First-principles data

At the r2SCAN level, the (100) face of tetragonal WGeSi (I4mm, No. 107) (4.9 Å film) shows a surface formation energy of 2.27 J m-2.

At the PBEsol level, the (110) surface of WMoGe4 (Cmme) (8.1 Å film) shows a surface formation energy of 2.01 J m-2.

According to SCAN, the (11-20) face of trigonal ZnHgSeTe (P3m1, No. 156) (6.5 Å film) (remark: doubtful: it includes the strain energy of another functional's geometry) has a surface formation energy of 0.22 J m-2.

At the PET-OMat-S (machine-learned potential) level, the (11-20) face of hexagonal WHfN2 (P-6m2, No. 187) (5.8 Å film) shows a surface formation energy of 1.93 J m-2.

At the PBEsol level, the (010) face of orthorhombic Al4NbTi (Amm2, No. 38) (5.9 Å film) (remark: doubtful: it includes the strain energy of another functional's geometry) shows a surface formation energy of 2.09 J m-2.

According to PET-OMat-S (machine-learned potential), the (100) face of monoclinic VHf2C3 (C2/m, No. 12) (20.3 Å film) has a surface formation energy of 1.54 J m-2.

At the MACE-MPA-0 (machine-learned potential) level, the (10-10) surface of KAlMo2O8 (P-3m1) (9.7 Å film) shows a surface formation energy of 1.64 J m-2.

According to WC, the (110) face of rocksalt niobium(IV) carbide (11.0 Å film) (remark: doubtful: it includes the strain energy of another functional's geometry) has a surface formation energy of 3.32 J m-2. In experiments on NbC (Fm-3m), the mean surface energy is 2.35 J/m².